{"compound": "Hf3PtN", "space_group": "Cmcm", "method": "r²SCAN", "density [g/cm³]": 15.00, "energy above competing phases [meV/atom]": -13, "cohesive energy [eV/atom]": 7.28, "states at Fermi level [per eV per atom]": 0.43}
{"compound": "sodium pentafluorotellurate(IV) (NaTeF5)", "space_group": "Pnma, orthorhombic", "method": "r2SCAN+rVV10", "density [g/cm³]": 3.97, "energy above competing phases [meV/atom]": -40, "cohesive energy [eV/atom]": 3.70}
{"compound": "Pt5 Ra1", "space_group": "P6/mmm, hexagonal", "method": "r²SCAN", "density [g/cm³]": 16.77, "energy above competing phases [meV/atom]": -47, "cohesive energy [eV/atom]": 5.46, "states at Fermi level [per eV per atom]": 0.55}
{"compound": "LiNd2RuO6", "space_group": "P21/c", "method": "r²SCAN", "density [g/cm³]": 6.82, "energy above competing phases [meV/atom]": -45}
{"compound": "Pd2SnBi", "space_group": "Pmmn", "method": "r²SCAN", "density [g/cm³]": 10.52, "energy above competing phases [meV/atom]": 13, "cohesive energy [eV/atom]": 3.83, "states at Fermi level [per eV per atom]": 0.47}
{"compound": "Au2 Nb3", "space_group": "I4/mmm, tetragonal", "method": "r2SCAN+rVV10", "density [g/cm³]": 12.77, "energy above competing phases [meV/atom]": -30, "cohesive energy [eV/atom]": 5.78, "states at Fermi level [per eV per atom]": 0.67}
{"compound": "Cu", "space_group": "Fm-3m", "experiment": "density 8960 kg/m³ (at STP), cohesive energy 339 kJ/mol, or 3.51 eV per atom (heat of atomization)", "method": "r2SCAN+rVV10", "density [g/cm³]": 9.34, "energy above competing phases [meV/atom]": 0, "cohesive energy [eV/atom]": 4.13, "states at Fermi level [per eV per atom]": 0.28}
{"compound": "Bi1 Fe1 O6 Pb1 Ti1", "space_group": "Imm2, orthorhombic", "method": "r2SCAN+U", "density [g/cm³]": 7.65, "energy above competing phases [meV/atom]": 19}
{"compound": "Ca1 Hf4 N5", "space_group": "I4/m, tetragonal", "method": "r²SCAN", "density [g/cm³]": 11.47, "energy above competing phases [meV/atom]": 44, "cohesive energy [eV/atom]": 6.99, "states at Fermi level [per eV per atom]": 0.23}
{"compound": "Pt1 Sc2 Sn1", "space_group": "Fm-3m, cubic", "method": "r2SCAN+rVV10", "density [g/cm³]": 8.45, "energy above competing phases [meV/atom]": 165, "cohesive energy [eV/atom]": 5.39, "states at Fermi level [per eV per atom]": 0.58}
{"compound": "Ca1 Ga2 Ni3", "space_group": "P6/mmm, hexagonal", "method": "r²SCAN", "density [g/cm³]": 6.66, "energy above competing phases [meV/atom]": -34, "cohesive energy [eV/atom]": 4.07, "states at Fermi level [per eV per atom]": 0.28}
{"compound": "high-temperature clinoenstatite (magnesium metasilicate)", "space_group": "C2/c, monoclinic", "experiment": "MgSiO3 (enstatite, Pbca): density 3.19 g/cm³ (initial density before shock)", "method": "r²SCAN", "density [g/cm³]": 3.10, "energy above competing phases [meV/atom]": 7, "cohesive energy [eV/atom]": 6.04}
{"compound": "K4 Na2 O15 Si6", "space_group": "C2/c, monoclinic", "method": "r²SCAN", "density [g/cm³]": 2.50, "energy above competing phases [meV/atom]": 4, "cohesive energy [eV/atom]": 5.56}
{"compound": "Mg3Al4Hf(HPO4)4(PO4)4·8H2O", "space_group": "P1, triclinic", "method": "r²SCAN", "density [g/cm³]": 2.77, "energy above competing phases [meV/atom]": 77, "cohesive energy [eV/atom]": 4.89}
{"compound": "K3GeTe3", "space_group": "C2/c", "method": "r2SCAN+rVV10", "density [g/cm³]": 3.70, "energy above competing phases [meV/atom]": -48, "cohesive energy [eV/atom]": 3.00}
{"compound": "orthorhombic lanthanum ferrite", "space_group": "Pnma, orthorhombic", "experiment": "density 6.656 g/cm³ (orthorhombic perovskite, Pbnm setting, X-ray density)", "method": "r2SCAN+U", "density [g/cm³]": 6.60, "energy above competing phases [meV/atom]": -80}
{"compound": "Ga11Si36C36SbN12", "space_group": "Cm", "method": "r²SCAN", "density [g/cm³]": 4.07, "energy above competing phases [meV/atom]": 110, "cohesive energy [eV/atom]": 5.90}
{"compound": "C3 Y3 Zn1", "space_group": "Pmma, orthorhombic", "method": "r2SCAN+D4", "density [g/cm³]": 4.93, "energy above competing phases [meV/atom]": 26, "states at Fermi level [per eV per atom]": 0.27}
{"compound": "Ag4 Ba4 Si2 Te9", "space_group": "Pbam, orthorhombic", "method": "r²SCAN", "density [g/cm³]": 5.87, "energy above competing phases [meV/atom]": -24, "cohesive energy [eV/atom]": 3.61}
{"compound": "Ti4NH", "space_group": "P-3m1", "method": "r²SCAN", "density [g/cm³]": 4.70, "energy above competing phases [meV/atom]": 81, "cohesive energy [eV/atom]": 5.10, "states at Fermi level [per eV per atom]": 0.96}
{"compound": "gadolinium tungstate (Gd2W3O12)", "space_group": "C2/c, monoclinic", "experiment": "density 7470 kg/m³", "method": "r²SCAN", "density [g/cm³]": 7.45, "energy above competing phases [meV/atom]": -14, "cohesive energy [eV/atom]": 6.72}
{"compound": "GdWO4Cl", "space_group": "C2/m", "method": "r2SCAN+U", "density [g/cm³]": 5.82, "energy above competing phases [meV/atom]": -10}
{"compound": "BaOsO3", "space_group": "Pm-3m", "method": "r²SCAN", "density [g/cm³]": 9.55, "energy above competing phases [meV/atom]": 96, "cohesive energy [eV/atom]": 5.64, "states at Fermi level [per eV per atom]": 0.20}
{"compound": "Nb1 Si1 Y1", "space_group": "P4/nmm, tetragonal", "method": "GGA-PBEsol", "density [g/cm³]": 5.75, "energy above competing phases [meV/atom]": -12, "states at Fermi level [per eV per atom]": 0.65}
{"compound": "Cu1 Sb2 U1", "space_group": "P2_1/m, monoclinic", "method": "r2SCAN+rVV10", "density [g/cm³]": 9.86, "energy above competing phases [meV/atom]": 1, "cohesive energy [eV/atom]": 4.38, "states at Fermi level [per eV per atom]": 0.44}
{"compound": "Al1 Fe2 Mn1", "space_group": "I4/mmm, tetragonal", "method": "r²SCAN", "density [g/cm³]": 6.35, "energy above competing phases [meV/atom]": 85, "cohesive energy [eV/atom]": 4.14, "states at Fermi level [per eV per atom]": 0.73}
{"compound": "Cu1 Pd1 Se4", "space_group": "P2/c, monoclinic", "method": "r²SCAN", "density [g/cm³]": 6.55, "energy above competing phases [meV/atom]": 50, "cohesive energy [eV/atom]": 3.20, "states at Fermi level [per eV per atom]": 0.66}
{"compound": "Pt1 Tl1", "space_group": "P6_3/mmc, hexagonal", "method": "r²SCAN", "density [g/cm³]": 15.23, "energy above competing phases [meV/atom]": -44, "cohesive energy [eV/atom]": 4.05, "states at Fermi level [per eV per atom]": 0.30}
{"compound": "Pd2 Pr1 Si2", "space_group": "I4/mmm, tetragonal", "method": "r²SCAN", "density [g/cm³]": 7.61, "energy above competing phases [meV/atom]": -65, "states at Fermi level [per eV per atom]": 0.43}
{"compound": "Co16 Ge7 Zr6", "space_group": "Fm-3m, cubic", "method": "r²SCAN", "density [g/cm³]": 8.56, "energy above competing phases [meV/atom]": 37, "cohesive energy [eV/atom]": 5.12, "states at Fermi level [per eV per atom]": 0.40}
{"compound": "Fe6SnSi", "space_group": "P4/mmm", "method": "r²SCAN", "density [g/cm³]": 7.91, "energy above competing phases [meV/atom]": 95, "cohesive energy [eV/atom]": 4.52, "states at Fermi level [per eV per atom]": 0.64}
{"compound": "As1 Nd1 O1 Zn1", "space_group": "P4/nmm, tetragonal", "method": "r2SCAN+rVV10", "density [g/cm³]": 6.87, "energy above competing phases [meV/atom]": -100}